Calculated properties

an O vacancy with added H near the interface of amorphous SiO2 on β-Ga2O3(-201), 1.0 Å into the β-Ga2O3 from interface 1 by hybrid DFT (HSE06) (remark: one site in one model; the passivant doesn't stay bonded at the defect; its depth differs with its charge; not checked against measurements) → binding energy of H relative to a free H atom (positive if bound), charge state +1 before and after binding 4.39 eV, binding energy (positive if bound) relative to a free H atom (Fermi level at the CBM of β-Ga2O3) 2.47 eV
an extra Y atom in porous organosilicate glass (SiCOH) with two methyl groups to three Si, charge +2, Fermi level at mid-gap, mean over cells' lowest sites by DD-PBE0 on r2SCAN geometries (remark: not checked against measurements; the glass is a bond-switching model) → formation energy with μ_Y set to the energy of an isolated Y atom -4.52 eV
Ge-Ge + O complex at a regular bond near the nitrided GeO2/Ge(001) interface, 1.1 Å from interface 2 on the Ge side by hybrid DFT (HSE06) (remark: one site in one model; shallow levels aren't counted; the defect moves or rebonds away from this site) → defect charge stable across the Ge bandgap 0.00 e
a regular Si-Si bond with added H and Cl near the interface of Si4O5N2 on Si(001), 1.0 Å into the Si from interface 1 by hybrid DFT (HSE06) (remark: one site in one model; the defect moves or rebonds away from this site; not checked against measurements) → ΔE_pass vs. H2 and Cl2 molecules, Fermi level at the Si midgap (exothermic < 0) -1.07 eV, passivation reaction energy (negative if exothermic) from HCl (Fermi level at mid-gap of Si) -0.09 eV
neutral loss of O2CH on electron ionization of gaseous TiCl3(O2CH) (products: TiCl3⁺ + O2CH + 2 e⁻) by CCSD(T)//ωB97X-D3(BJ) (remark: not checked against measurements; some of this molecule's thresholds have a large triples correction) → thermochemical onset at 0 K 13.18 eV
SiH3CH3(ads) → CH3(ads) + SiH3(ads) on Si-terminated WSi2(112) (tetragonal phase) precovered with 12.9×10¹⁴ O atoms/cm², simulation cell of 1.24 nm² in the surface plane by r2SCAN+rVV10//rev-vdW-DF2 (remark: the same calculation in rev-vdW-DF2 missed its lab check on clean surfaces' barriers; the surface itself rearranges; the layer rearranges into a higher form than its reference, and a lower one may exist; may include a further rebuilding of the surface) → E_TS − E_IS, with the adsorbed reactant as initial state 3.42 eV, reverse reaction barrier with respect to separately adsorbed products 3.31 eV, E_TS relative to the gas-phase reactant 2.79 eV
OH-terminated m-HfO2(-111) (terminal OH: 2.3 nm⁻², bridging OH: 2.3 nm⁻²), C atom (bonded to 3 H and N) of intact adsorbed HNEtMe, adsorbate coverage of 0.76 per nm² by HSE06 ΔSCF on r2SCAN+rVV10 geometries (remark: its lab check passed, but had no case like this) → BE(C 1s) relative to E_vac of the surface prior to adsorption (single-line experimental calibration) 290.61 eV
(0001)-oriented α-Al2O3 with a hydroxylated surface, 15.3 bridge-bonded OH per nm², reaction O-AlMe2* + N2O → O-AlMe(OMe)* + N2 (oxidant's insertion; following O-H* + AlMe3 → O-AlMe2* + CH4; the grafted Al is bonded to one O and one OH of the surface), 1.37 nm² slab cell by transition-state theory on r2SCAN+rVV10 (remark: not checked against measurements) → log10(k/s⁻¹) from the adsorbed state at 300 °C -0.7, log10(k/s⁻¹) from the adsorbed state at 400 °C 1.1
dissociation of adsorbed CH2C(C)NCCHN into adsorbed CHC(C)NCCHN and H on the Co/Si-terminated CoSi2(110) surface by harmonic transition-state theory on optB88-vdW//rev-vdW-DF2 (remark: the same calculation in rev-vdW-DF2 missed its lab check on barriers) → log10 of the rate constant of the forward reaction in s⁻¹ at 200 °C 7.7, log10 of the rate constant of the forward reaction in s⁻¹ at 300 °C 8.6, log10 of the rate constant of the forward reaction in s⁻¹ at 400 °C 9.3, lg(k_rev/s⁻¹) at 300 °C, site-normalised, unit coverages 9.8
Ti6 cluster on Ag(111), best structure from the search, no reaction with the substrate by DFT (PBEsol) (remark: the same calculation in r2SCAN+rVV10 missed its lab check; rests on an intact structure that is metastable against reacting with the surface) → E_b = [n E_adatom/slab − E_cluster/slab − (n − 1) E_slab]/n 1.38 eV, E_(N−1) + E_1 − E_N (adsorbed clusters and isolated adatom) 1.90 eV, ΔE per atom relative to bulk metal 1.36 eV, cluster binding energy per atom with respect to atoms in vacuum (> 0 if bound) 4.46 eV, energy required to break up into separate 4- and 2-atom clusters on the surface 2.00 eV, energy required to break up into separate 3- and 3-atom clusters on the surface 1.83 eV
bare zinc-blende ZnS(110), etch step Br2(g) → Br (on 1 S) + Br (on 2 Zn) (Br2 breaking its Br-Br bond), 1.22 nm² cell by ωB97M-V//r2SCAN+rVV10 (remark: not checked against measurements) → adsorption energy before reaction (negative if bound) -0.43 eV, energy of the product relative to the separated reactants -0.46 eV
inward transport of atomic hydrogen at the ZrSi2 (021) facet terminated by silicon, lattice parameters c < a < b, H coverage 1.6 nm⁻², from the lowest-energy surface site to the lowest-energy site no deeper than 2.58 Å by RPBE on rescaled rev-vdW-DF2 geometries (remark: not checked against measurements) → effective barrier for the overall process, ZPE not included 0.90 eV